We ran r²SCAN on the neutral V$_\text{Ge}$ defect (site 1 of 5) in ordered Sn$_{0.1}$Ge$_{0.9}$ (I-4m2, no. 119) (simulation box of 30 atoms) and found that its average outward displacement of the defect's nearest neighbors is -0.194 Å and its maximum host-atom displacement Δr$_{max}$ is 0.221 Å.
We ran HSE06 on Zn$_5$MgSe$_4$Te$_2$(10-10) surface (P31m, no. 157) (film thickness 18.5 Å) and found that its average nearest-neighbor distance ⟨d$_{NN}$⟩ is 2.488 Å, its separation of the film's two opposite outermost atomic planes is 17.23 Å and its minimum distance between any two atoms is 2.381 Å.